Computed values

Na2SiSeO6 (R3, no. 146), (11-20) in-plane biaxial strain of +1.5% by G0W0+BSE => binding energy of the lowest direct exciton 1.535 eV, energy of the lowest bright exciton 5.139 eV, refractive index at 589 nm with excitons 1.804
TiCuGaAl (Pmmm) by r2SCAN => density of states within about 0.2 eV of the Fermi level 0.413 states/eV per atom, mean Fermi velocity 4.963 10⁵ m/s, Drude plasma energy (mean over directions) 4.702 eV, resistivity times mean free path, ρλ (mean over directions) 13.46 10⁻¹⁶ Ω m²
Au4SnSiS6 (Cm) by optB86b-vdW (remark: doubtful: it relaxed to a cell whose proportions differ from the given one's by over 8%) => volume 23.6 Å³ per atom
intermetallic Zr4Zn3AgIn4 (Imm2, no. 44) by HSE06 => formation energy -0.32 eV per atom
Li2RaGeSe4 (I-42m), -0.8% biaxial strain in the (001) plane by HSE06 (remark: without LO-TO splitting) => highest zone-center phonon frequency 300 cm⁻¹
ordered Cd0.25Zn0.75Te (P-43m, no. 215) by r2SCAN => density 5.636 g/cm³, mean distance to the nearest neighbour 2.680 Å, lattice constant a 6.226 Å, mean distance from the Cd site to its 4 nearest neighbours 2.800 Å
SrAuIn2Ge (I4mm), -0.5% uniaxial strain along [110] by LDA => density of states within about 0.2 eV of the Fermi level 0.243 states/eV per atom, energy relative to the unstrained cell 0.153 meV/atom, uniaxial stress, positive in tension -0.426 GPa
In3AsSb2 (P3m1, no. 156) by PET-MAD-S 1.6 (machine-learned potential) => volume 32.7 Å³ per atom
SrRuTeO6 (P312, no. 149), at a pressure of 20 GPa by optB88-vdW => net magnetic moment 0.22 μB per atom
SnZn3SSe3 (Pmm2, no. 25) by HSE06 => calculated band gap 1.00 eV
NaLi2AuI4 (I-42m), on the lattice of NaLi2AgI4 by r2SCAN+SOC => calculated smallest direct gap 2.608 eV
indium phosphide (P-6m2, no. 187) by r2SCAN => density 5.610 g/cm³, mean distance to the nearest neighbour 2.790 Å, lattice constant a 3.817 Å, lattice constant c 3.421 Å, shortest distance from In to another atom 2.790 Å [observed: InP (F-43m): density 4.81 g/cm³]